Simulation summary

HSE06 hybrid DFT gives Si at an interstitial site (Siᵢ) in HfZrO₄ (HZO) (space group Cmmm, #65) (each chemical potential set to the energy per atom of the pure element) (remark: a lower state may be missing; not checked against measurements) a formation energy with Fermi level in mid gap of -1.75 eV, a most stable charge with Fermi level in mid gap of 4 e, a formation energy with Fermi level at valence band top (charge +4) of -12.39 eV and a formation energy with Fermi level at valence band top (charge +2) of -3.98 eV.
rev-vdW-DF2 with HSE06 band edges predicts that interstitial P in α-Ga2O3 (space group R-3c) (with the pure elements as reservoirs) (remark: a lower state may be missing; an unsure finite-size correction; not checked against measurements) has a formation energy with Fermi level in mid gap of 1.00 eV and a most stable charge with Fermi level in mid gap of 3 e.
rev-vdW-DF2 with HSE06 band edges predicts that interstitial Cl in zinc-blende InP (space group F-43m) (with the pure elements as reservoirs) (remark: a lower state may be missing; not checked against measurements) has a formation energy with Fermi level in mid gap of 0.98 eV and a most stable charge with Fermi level in mid gap of 1 e.
rev-vdW-DF2 with HSE06 band edges gives substitutional Mo (MoGe) in Ge (germanium) (each chemical potential set to the energy per atom of the pure element) (remark: an unsure finite-size correction; not checked against measurements) a formation energy with Fermi level in mid gap of 2.97 eV and a most stable charge with Fermi level in mid gap of 0.00 e.
HSE06 hybrid DFT gives an As-for-O substitution (AsO) in ZnO (zinc oxide) (each chemical potential set to the energy per atom of the pure element) (remark: not checked against measurements) a formation energy with Fermi level in mid gap of 5.79 eV, a most stable charge with Fermi level in mid gap of 1 e, a formation energy with Fermi level at valence band top (charge +3) of 2.21 eV, a formation energy with Fermi level at valence band top (charge +1) of 4.52 eV, a formation energy with Fermi level at valence band top (charge 0) of 5.84 eV and a formation energy with Fermi level at valence band top (charge -1) of 7.76 eV.
HSE06 hybrid DFT gives a Fe-for-B substitution (FeB) in h-boron nitride (each chemical potential set to the energy per atom of the pure element) (remark: a hybrid suits this metal reservoir poorly; not checked against measurements) a formation energy with Fermi level in mid gap of 5.54 eV, a most stable charge with Fermi level in mid gap of 0.00 e, a formation energy with Fermi level at valence band top (charge +1) of 4.85 eV, a formation energy with Fermi level at valence band top (charge 0) of 5.54 eV, a formation energy with Fermi level at valence band top (charge -1) of 9.22 eV and a formation energy with Fermi level at valence band top (charge -2) of 14.46 eV.
r2SCAN+rVV10 with HSE06 band edges gives a Hf-for-W substitution (HfW) in 2H-tungsten disulfide (each chemical potential set to the energy per atom of the pure element) (remark: not checked against measurements) a formation energy with Fermi level in mid gap of -1.43 eV and a most stable charge with Fermi level in mid gap of -1 e.
r2SCAN with HSE06 band edges gives a Ge-for-Si substitution (GeSi) in Si₂ON₂ (disilicon dinitride oxide) (space group Cmc2₁, #36) (each chemical potential set to the energy per atom of the pure element) (remark: not checked against measurements) a formation energy with Fermi level in mid gap of 3.04 eV and a most stable charge with Fermi level in mid gap of 0.00 e.
r2SCAN+rVV10 with HSE06 band edges gives a C-for-Se substitution (CSe) in 2H-tungsten diselenide (each chemical potential set to the energy per atom of the pure element) (remark: not checked against measurements) a formation energy with Fermi level in mid gap of 3.16 eV and a most stable charge with Fermi level in mid gap of 0.00 e.
HSE06 hybrid DFT predicts that interstitial Cl in AlSb (space group F-43m) (with the pure elements as reservoirs) (remark: a lower state may be missing; not checked against measurements) has a formation energy with Fermi level in mid gap of 0.26 eV, a most stable charge with Fermi level in mid gap of -1 e and a formation energy with Fermi level at valence band top (charge -1) of 1.14 eV.
rev-vdW-DF2 with HSE06 band edges gives a Cr-for-Te substitution (CrTe) in paratellurite (tellurium dioxide) (each chemical potential set to the energy per atom of the pure element) (remark: not checked against measurements) a formation energy with Fermi level in mid gap of -1.30 eV and a most stable charge with Fermi level in mid gap of 0.00 e.
rev-vdW-DF2 with HSE06 band edges gives a Zn-for-In substitution (ZnIn) in In₃AlAs₄ (space group P4̄3m, #215) (ordered structure, atoms exchanged with the bulk elements) (remark: not checked against measurements) a formation energy with Fermi level in mid gap of 0.23 eV and a most stable charge with Fermi level in mid gap of -1 e.
rev-vdW-DF2 with HSE06 band edges predicts that Ta on C's site in 4H-SiC (space group P63mc) (on the 2a site with 4 Si neighbours at a mean 1.89 Å, with the pure elements as reservoirs) (remark: not converged with the cell's size; not checked against measurements) has a formation energy with Fermi level in mid gap of 8.52 eV and a most stable charge with Fermi level in mid gap of 1 e.
rev-vdW-DF2 with HSE06 band edges gives a C-for-Mg substitution (CMg) in MgO (magnesium oxide) (each chemical potential set to the energy per atom of the pure element) (remark: not checked against measurements) a formation energy with Fermi level in mid gap of 8.99 eV and a most stable charge with Fermi level in mid gap of 1 e.
rev-vdW-DF2 with HSE06 band edges predicts that a Zn-for-Zr substitution (ZnZr) in Pb₂ZrTiO₆ (PZT 50/50) (space group R3m, #160) (each chemical potential set to the energy per atom of the pure element) (remark: not checked against measurements) has a formation energy with Fermi level in mid gap of 6.06 eV and a most stable charge with Fermi level in mid gap of -2 e.
HSE06 hybrid DFT gives a Ti-for-Y substitution (TiY) in YAl₃N₄ (space group Cm, #8) (ordered structure, atoms exchanged with the bulk elements) (remark: a hybrid suits this metal reservoir poorly; not checked against measurements) a formation energy with Fermi level in mid gap of -1.98 eV, a most stable charge with Fermi level in mid gap of 1 e, a formation energy with Fermi level at valence band top (charge +1) of -3.85 eV and a formation energy with Fermi level at valence band top (charge 0) of -0.50 eV.
rev-vdW-DF2 with HSE06 band edges gives interstitial Ar in cubic Y2O3 (space group Ia-3) (with the pure elements as reservoirs) (remark: a lower state may be missing; not checked against measurements) a formation energy with Fermi level in mid gap of 3.97 eV and a most stable charge with Fermi level in mid gap of 0.00 e.
r2SCAN+rVV10 with HSE06 band edges predicts that a W-for-Cd substitution (WCd) in wurtzite cadmium selenide (each chemical potential set to the energy per atom of the pure element) (remark: not checked against measurements) has a formation energy with Fermi level in mid gap of 3.02 eV and a most stable charge with Fermi level in mid gap of 2 e.
HSE06 hybrid DFT predicts that an Au-for-Sn substitution (AuSn) in cassiterite (tin dioxide) (each chemical potential set to the energy per atom of the pure element) (remark: a lower state may be missing; not checked against measurements) has a formation energy with Fermi level in mid gap of 6.53 eV, a most stable charge with Fermi level in mid gap of 1 e, a formation energy with Fermi level at valence band top (charge +1) of 5.09 eV, a formation energy with Fermi level at valence band top (charge 0) of 6.97 eV and a formation energy with Fermi level at valence band top (charge -1) of 9.54 eV.
rev-vdW-DF2 with HSE06 band edges gives B at an interstitial site (Bᵢ) in rhombohedral antimony(III) telluride (each chemical potential set to the energy per atom of the pure element) (remark: an unsure finite-size correction; a lower state may be missing; not checked against measurements) a formation energy with Fermi level in mid gap of 2.30 eV and a most stable charge with Fermi level in mid gap of 1 e.
rev-vdW-DF2 with HSE06 band edges predicts that K at an interstitial site (Kᵢ) in ZnInGaO₄ (indium gallium zinc oxide) (space group R3m, #160) (each chemical potential set to the energy per atom of the pure element) (remark: a lower state may be missing; not checked against measurements) has a formation energy with Fermi level in mid gap of 1.78 eV and a most stable charge with Fermi level in mid gap of 1 e.
rev-vdW-DF2 with HSE06 band edges gives Ca on In's site in bixbyite In2O3 (space group Ia-3) (on the 24d site with 6 O neighbours at a mean 2.19 Å, with the pure elements as reservoirs) (remark: not checked against measurements) a formation energy with Fermi level in mid gap of -1.13 eV and a most stable charge with Fermi level in mid gap of -1 e.
HSE06 hybrid DFT predicts that interstitial Ta in B4C (space group Cm) (with the pure elements as reservoirs) (remark: a lower state may be missing; a hybrid suits this metal reservoir poorly; not checked against measurements) has a formation energy with Fermi level in mid gap of 7.39 eV, a most stable charge with Fermi level in mid gap of 1 e, a formation energy with Fermi level at valence band top (charge +3) of 3.68 eV, a formation energy with Fermi level at valence band top (charge +1) of 5.49 eV, a formation energy with Fermi level at valence band top (charge -1) of 10.13 eV and a formation energy with Fermi level at valence band top (charge -3) of 16.25 eV.
r2SCAN with HSE06 band edges gives Ru at an interstitial site (Ruᵢ) in rutile titanium dioxide (space group P4₂/mnm, #136) (each chemical potential set to the energy per atom of the pure element) (remark: a lower state may be missing; not checked against measurements) a formation energy with Fermi level in mid gap of 0.36 eV and a most stable charge with Fermi level in mid gap of 3 e.